With HSE06, we obtain for Pd6CuGa5 in P2/m a density of states within about 0.4 eV of the Fermi level of 0.309 states/eV per atom.

Calculations on orthorhombic BaNb6AgO9 in I2_12_12_1 (two solute atoms far from each other) with HSE06 yield a density of states within about 0.4 eV of the Fermi level of 0.241 states/eV per atom.

With r2SCAN+SOC, we obtain for the point defect Ag_Zn in tetragonal Pt2PdZn4 in I4/mmm (1 out of 16) a density of states within about 0.4 eV of the Fermi level of 0.273 states/eV per atom.

With r2SCAN+SOC, we obtain for cubic W3Mo in Fm-3m (remark: doubtful) a density of states within about 0.4 eV of the Fermi level of 0.498 states/eV per atom.

Calculations on hexagonal Mg3Pd2Ag3 in P-62m with AM05 yield a density of states within about 0.4 eV of the Fermi level of 0.329 states/eV per atom.

Calculations on orthorhombic Ni5ZnAl2 in Cmmm with LDA yield a density of states within about 0.4 eV of the Fermi level of 0.454 states/eV per atom.

With HSE06, we obtain for the point defect C_i⁰ in orthorhombic Ca3Pd2Au in Cmmm (24 atoms/cell) (remark: doubtful: a missing or small moment may come from starting with too little spin, or none) a density of states within about 0.4 eV of the Fermi level of 0.313 states/eV per atom.

With r2SCAN+SOC, we obtain for the point defect V_Ir⁰ in rhombohedral MgSc4Ir2Cu in R-3m (32 atoms/cell) a density of states within about 0.4 eV of the Fermi level of 0.628 states/eV per atom.

With r2SCAN, we obtain for Ti substituting for Ca (next to 12 Au and 2 Ca) in Ca2Au3Bi in P6/mmm (1 in 12) (remark: doubtful) a density of states within about 0.4 eV of the Fermi level of 0.327 states/eV per atom and a net spin moment of the cell of 1.198 μB.

Calculations on orthorhombic Ta2MoWS8 in Pmm2 with r2SCAN+rVV10 yield a density of states within about 0.4 eV of the Fermi level of 0.414 states/eV per atom and an energy of mixing from TaMoS4 and TaWS4 in the Pmma structure of -0.042 meV/atom.

With HSE12, we obtain for triclinic CaAl3Ge in P1 a density of states within about 0.4 eV of the Fermi level of 0.350 states/eV per atom.

Calculations on a neutral Mo vacancy in V3Mo3Sn2 in R32 (32-atom cell) with PBEsol yield a density of states within about 0.4 eV of the Fermi level of 0.748 states/eV per atom.

With MGGAC, we obtain for the point defect B_C (site 1 of 2) in monoclinic Si7C in Cm (with 16.7% boron) a density of states within about 0.4 eV of the Fermi level of 0.087 states/eV per atom.

Calculations on Cr16Si2Al9 in Imm2 (middle pair) with r2SCAN yield a density of states within about 0.4 eV of the Fermi level of 0.708 states/eV per atom and an interaction energy of the pair (negative for attraction) of -0.145 eV.

With MS-PBEl, we obtain for orthorhombic Pd4Cd2Ag3 in Immm a density of states within about 0.4 eV of the Fermi level of 0.412 states/eV per atom.

Calculations on a neutral Hf-on-Ir antisite in Sc2HfIr2 in P-3m1 (45-atom cell) with r2SCAN yield a density of states within about 0.4 eV of the Fermi level of 0.604 states/eV per atom.

With mBEEF, we obtain for As substituting for N in MgNi2AuN in P4/mmm (25% As) a density of states within about 0.4 eV of the Fermi level of 0.482 states/eV per atom.

Calculations on the point defect Zr_Sc⁰ (site 1 of 2) in tetragonal Sc4ZrCu5 in P4/mmm (40 atoms/cell) with r2SCAN+D3(BJ) yield a density of states within about 0.4 eV of the Fermi level of 0.782 states/eV per atom.

Calculations on tetragonal Ta19VMo12 in I4mm with LDA yield a density of states within about 0.4 eV of the Fermi level of 0.905 states/eV per atom.

With r2SCAN, we obtain for the point defect Ge_i⁰ in monoclinic Ge5Si2C9 in Pm (32 atoms/cell) a density of states within about 0.4 eV of the Fermi level of 0.117 states/eV per atom.

Calculations on the point defect Ru_Nb⁰ in cubic ZrNbRu2 in Fm-3m (32 atoms/cell) with PBEsol yield a density of states within about 0.4 eV of the Fermi level of 0.793 states/eV per atom.

With r2SCAN, we obtain for TaMoRh3Co3 in P-6m2 a density of states within about 0.4 eV of the Fermi level of 0.686 states/eV per atom, a spin polarisation near the Fermi level of -26.40 % and a largest spin moment on one atom of 1.360 μB.

With PBEsol, we obtain for tetragonal RhPt2Ni5 in I4/mmm a density of states within about 0.4 eV of the Fermi level of 1.571 states/eV per atom, a spin polarisation near the Fermi level of -33.79 %, a highest zone-centre vibration of the computed cell of 286.9 cm⁻¹ and a largest spin moment on one atom of 0.797 μB.

With MS-PBEl, we obtain for the point defect As_Ta (14-fold site) in tetragonal Ta2Se in P4/nmm (1 out of 16) a density of states within about 0.4 eV of the Fermi level of 0.568 states/eV per atom.